BaMgAu2In (space group I-4m2)
functional: DFT-r2SCAN
ΔHf: -0.7 eV atom⁻¹

K3NpCl7 (space group Cm)
functional: r2SCAN+rVV10
ΔHf: -2.3 eV atom⁻¹

ScRuPdIn (space group F-43m)
functional: DFT-r2SCAN
ΔHf: -0.6 eV atom⁻¹

La5GeSe4 (space group I4/m)
functional: r2SCAN+rVV10
ΔHf: -2.1 eV atom⁻¹

YPdSn2 (space group P4/nmm)
functional: DFT-r2SCAN
ΔHf: -0.7 eV atom⁻¹

FeRu5 (space group Amm2)
functional: DFT-r2SCAN
ΔHf: 0.1 eV atom⁻¹

Mg3RhAu (space group Cmcm)
functional: DFT-r2SCAN
ΔHf: -0.5 eV atom⁻¹

Hf4AlGe7 (space group I-4m2)
functional: DFT-r2SCAN
ΔHf: -0.5 eV atom⁻¹

Rh5Zn2GaB2 (space group P4/mbm)
functional: DFT-r2SCAN
ΔHf: -0.5 eV atom⁻¹

La2AuZn (space group Fm-3m)
functional: DFT-r2SCAN
ΔHf: -0.6 eV atom⁻¹

Ba2AgIn3Ga4 (space group P-4m2)
functional: DFT-r2SCAN
ΔHf: -0.4 eV atom⁻¹

MoIr3Al2 (space group P4/mmm)
functional: DFT-r2SCAN
ΔHf: -0.8 eV atom⁻¹

Zr3CoZn (space group C2/m)
functional: DFT-r2SCAN
ΔHf: -0.1 eV atom⁻¹

Tl4Bi3SbSe8 (space group R-3m)
functional: r2SCAN+rVV10
ΔHf: -0.5 eV atom⁻¹

AlVO4 (aluminum vanadate) (space group P2/c)
functional: DFT-r2SCAN
ΔHf: -2.8 eV atom⁻¹

Ti2RhAuAl2 (space group P-6m2)
functional: DFT-r2SCAN
ΔHf: -0.7 eV atom⁻¹

FrZnNiF6 (space group Imma)
functional: r2SCAN+U
ΔHf: -2.4 eV atom⁻¹

K3FeAs2O6 (space group P-3m1)
functional: r2SCAN+U
ΔHf: -1.7 eV atom⁻¹

LaRhGe (space group I41md)
functional: DFT-r2SCAN
ΔHf: -1.0 eV atom⁻¹

W2Mo (space group C2/m)
functional: DFT-r2SCAN
ΔHf: 0.0 eV atom⁻¹

C11H12ClNO4 (space group P-1)
functional: r2SCAN+rVV10
ΔHf: -0.4 eV atom⁻¹

RbNa2AgBr4 (space group Cmcm)
functional: r2SCAN+rVV10
ΔHf: -1.5 eV atom⁻¹

Sr6Pd2Au (space group P-31m)
functional: DFT-r2SCAN
ΔHf: -0.5 eV atom⁻¹

Mg7Pd2Ga2 (space group C2/m)
functional: DFT-r2SCAN
ΔHf: -0.4 eV atom⁻¹

Hf5Rh2In4 (space group Pbam)
functional: DFT-r2SCAN
ΔHf: -0.6 eV atom⁻¹

C14H14O2 (space group P-1)
functional: r2SCAN+rVV10
ΔHf: -0.2 eV atom⁻¹

Ni7SbP2 (space group I4/mmm)
functional: DFT-r2SCAN
ΔHf: -0.4 eV atom⁻¹

C8H5Br3FNO (space group P-1)
functional: r2SCAN+rVV10
ΔHf: -0.2 eV atom⁻¹

ZrTi2Co9 (space group R-3m)
functional: DFT-r2SCAN
ΔHf: -0.2 eV atom⁻¹

SrPdSi (space group P-6m2)
functional: DFT-r2SCAN
ΔHf: -0.7 eV atom⁻¹

Sc3CF3 (space group R-3)
functional: r2SCAN+rVV10
ΔHf: -2.7 eV atom⁻¹

Na2MoBr6 (space group R-3)
functional: r2SCAN+U+rVV10
ΔHf: -1.1 eV atom⁻¹